Formula  Symmetry  Functional  Remark  Heat of formation [eV atom⁻¹]
FeCo$_3$Ga$_4$  P4/mmm, No. 123  DFT-r2SCAN  doubtful  -0.14
BaIr  R-3m, No. 166  DFT-r2SCAN  -  -0.30
Sc$_8$In$_2$AlGa  Imm2, No. 44  DFT-HSE06  -  -0.45
HfZrBi  Pnma, No. 62  DFT-r2SCAN  -  -0.30